We ran PBEsol with a finer k-mesh on r2SCAN+rVV10 geometries on a shorted capacitor of polar (Pca21) Hf0.5Zr0.5O2 (111) between Ru(0001) electrodes (6 cation planes thick, ordered alloy, hcp Ru strained to fit the film, abrupt single-domain model, polarization counted from cubic fluorite, with Hf in place of all the outermost cations at its top interface, at the top electrode) (remark: the same calculation in r2SCAN+rVV10 missed its lab check; includes any change in the interface's bonding) and found that its change in the interfacial barrier E_C − E_F on ferroelectric switching (P away from minus toward the electrode) is -0.15 eV.
When a SrTiO3-based perovskite alloy with 6 Nd on the Sr sublattice and 6 Al on the Ti sublattice per 8 formula units (one quasi-random cell, stress-free, space group Amm2, pseudocubic axes a ≤ b ≤ c) is calculated with PBEsol on r2SCAN+rVV10 geometries (remark: not checked against measurements), the a-axis Born effective charge averaged over the Sr atoms is 2.49 e, the site-averaged b-axis Born effective charge of strontium is 2.85 e, the average Born effective charge of Sr along the c axis is 2.85 e, the a-axis Born effective charge averaged over the Nd atoms is 4.11 e, the site-averaged b-axis Born effective charge of neodymium is 4.20 e and the average Born effective charge of Nd along the c axis is 4.20 e.
We ran harmonic transition-state theory on RPBE//rev-vdW-DF2 on the formation of SiHCl2* and Cl* from SiHCl3* on the Co/Si-terminated CoSi(100) slab with CH2CHCH2 preadsorbed at a surface density of 3.4 nm⁻² (supercell area of 1.17 nm²) (remark: the layer rearranges into a higher form than its reference, and a lower one may exist; the barrier may be too high, as the path starts above the reactants' lowest state; the barrier may be too low, as DFT didn't follow the whole path) and found that its log10 of the reverse reaction rate per site in s⁻¹ at unit coverages and 300 °C is 4.7.
When the reaction Mo(N(CH3)2)4* → Mo(CH3NCH2)(N(CH3)2)3* + H* on Si-terminated tetragonal MoSi2(112) precovered with 4.8 H per nm² (supercell area of 1.65 nm²) is calculated with harmonic transition-state theory on RPBE//rev-vdW-DF2 (remark: the surface itself rearranges; may be too fast, as any rise to the separated fragments isn't counted), the log10 of the forward rate constant in s⁻¹ at 200 °C is 3.0, the log10 of the forward rate constant in s⁻¹ at 300 °C is 4.8 and the log10 of the forward rate constant in s⁻¹ at 400 °C is 6.1.